Calculated properties

According to HSE06@PBE, SnO [Pmn21, #31] (-1.2% equibiaxial strain in (010)) has a calculated direct gap Eg,dir of 2.690 eV. When unstrained SnO (P4/nmm) is measured, the smallest direct gap is 2.27 eV.